At the r2SCAN+rVV10 level, a free-standing ZrO2 slab (parent phase: polar orthorhombic Pca21, orientation: (111), cation layers: 5) (polar axis along c, 4 H2O adsorbed on each surface per 46 Å² cell) (remark: not checked against measurements) shows an effective coordination number in cation layer 1 (counted from the polarization's positive face) of 6.4, an effective coordination number in cation layer 2 (counted from the polarization's positive face) of 6.4, an effective coordination number in cation layer 3 (counted from the polarization's positive face) of 6.5, an effective coordination number in cation layer 4 (counted from the polarization's positive face) of 6.5 and an effective coordination number in cation layer 5 (counted from the polarization's positive face) of 6.7.

At the r2SCAN+rVV10 level, a free-standing (111) film of 4 cation layers cut from rhombohedral (R3) HfO2 (indexed on a 5.1 × 5.1 × 5.1 Å cell, bare, faces named by its polarization as cut) (remark: not checked against measurements; the film left that phase as it relaxed, and what it became depends on the search) shows an effective coordination number in cation layer 1 (counted from the polarization's positive face) of 5.8, an effective coordination number in cation layer 2 (counted from the polarization's positive face) of 6.7, an effective coordination number in cation layer 3 (counted from the polarization's positive face) of 6.7 and an effective coordination number in cation layer 4 (counted from the polarization's positive face) of 5.7.